Computed values

- monoclinic K3LiPtO4(11-1) surface (C2/c, #15): r²SCAN surface energy 0.42 J/m2
- tetragonal dimanganese boride: r²SCAN net moment 0.02 μB/atom
- YCo3Ni2 (P6/mmm), (10-10) surface: r²SCAN surface energy 1.96 J/m2
- monoclinic Ag2CdGeSe2S2 (C2, #5): r²SCAN+rVV10 energy of formation -0.38 eV/atom
- Ga4Al2O9 (P-3c1): HSE06 net moment 0.00 μB/atom
- orthorhombic MgFeSiO4 (Pnma, #62): r²SCAN+U largest atomic moment 3.46 μB, magnetisation 0.00 T, lead of parallel spins over the best other order -13 meV per magnetic atom
- tetragonal CaSc5Pd6 (P4/mmm, #123): r²SCAN volume 18.5 Å³/atom
- TiTaC2 (P-3m1): r²SCAN net moment 0.00 μB/atom
- trigonal ScZr2N3(01-12) surface (P-3m1, #164): the study of adsorption in HSE06+D4 (starting from r²SCAN's structures) adsorption energy of H by HSE06+D4 -0.25 eV, adsorption energy of Cl by HSE06+D4 -2.48 eV, adsorption energy of H less that of Cl by HSE06+D4 2.24 eV
- rhombohedral Li2ZrTeO6(01-15) surface (R3, #146): r²SCAN (remark: may be polar) surface energy 1.56 J/m2
- orthorhombic V2IrB2 (Pnnm, #58), compare: mixture: BEEF-vdW formation energy in BEEF-vdW -0.691 eV per atom, spread of the formation energy over BEEF-vdW's ensemble 0.096 eV per atom, spread of the energy above the mixture of its competing phases 19 meV per atom, share of the ensemble in which it lies below the mixture of its competing phases 0.00 %
- trigonal Mn4Fe2Ga3 (P-3m1, #164): r²SCAN energy of formation -0.13 eV/atom
- orthorhombic La5Sb4Te(103) surface (Immm, #71): r²SCAN+rVV10 surface energy 0.86 J/m2
- orthorhombic Na3SrTa4O12 (Amm2, #38): r²SCAN bulk modulus 147 GPa
- Mn2Co3Ga (Immm): r²SCAN (remark: the magnetic order is undecided) largest atomic moment 2.95 μB, magnetisation 1.42 T, size of the spin polarisation at Fermi level 26 %, lead of parallel spins over the best other order 3 meV per magnetic atom
- monoclinic KCuPdSe5 (P21/m, #11): r²SCAN volume 24.9 Å³/atom